First-principles data

monoclinic Ti7Fe4Co2 (C2/m), at 12 GPa / GGA-PBEsol / maximum distance from Fe to its first-shell neighbors: 2.875 angstrom / volume change: -6.184 %
GaB2NP2 (P3m1) / GGA-PBEsol / polycrystalline transverse sound velocity: 5.766 km/s / Debye temperature from elastic constants: 834.2 K
hexagonal SrNiO3, +2.4% biaxial strain in the (11-20) plane / r2SCAN meta-GGA / volume: 12.3 Å³ per atom
TaNbWS6 (Cm) / rev-vdW-DF2 / volume: 19.2 Å³ per atom